| Formula | Method | Remark | Result |
|---|---|---|---|
| film of Pd(001) on YF₃(111) (β-YF3 type) | r2SCAN+rVV10 with HSE06 band edges | - | electron Schottky barrier 4.74 eV |
| TiNi₂Ga contact to N-terminated diamond(110) | DFT-r2SCAN | - | areal energy density of the interface 5.25 J/m² |
| ZrIr₂ contact to 6H-SiC(0001) | DFT-r2SCAN | - | areal energy density of the interface 1.22 J/m² |
| Ir contact to CdZnTe₂(001) | r2SCAN with HSE06 band edges | this method failed a lab check: a barrier's change between two contacts on one III–V crystal; this method failed a lab check: a barrier's change between two nitrides or other such compounds on Si or Ge | electron Schottky barrier 0.80 eV; hole Schottky barrier 0.68 eV |
| P6/mmm TaB2(10-12) on P42/mnm MgF2(110) | r2SCAN+rVV10 | - | shortest interatomic distance across the interface 2.18 Å; interface dipole 0.11 eV |
| Pnma CaZrO3(001) on Fd-3m CoCr2O4(110) | r2SCAN+rVV10 with HSE06 band edges | - | ΔEv (CaZrO₃ relative to CoCr₂O₄) -1.72 eV; ΔEc (CaZrO₃ relative to CoCr₂O₄) 0.06 eV |
| zinc-blende BeTe(110) deposited on tetragonal ZnSnP₂(110), fit 3 | r2SCAN+rVV10 | - | work of separation per unit interface area 0.59 J/m²; shortest interatomic distance across the interface 2.14 Å; interface dipole -0.23 eV |
| zinc-blende ZnTe(110)/tetragonal AgInSe₂(110) stack | r2SCAN+rVV10 with dielectric-dependent hybrid r2SCAN band edges | not checked against measurements | ΔEv (ZnTe relative to AgInSe₂) 0.34 eV; ΔEc (ZnTe relative to AgInSe₂) 1.59 eV |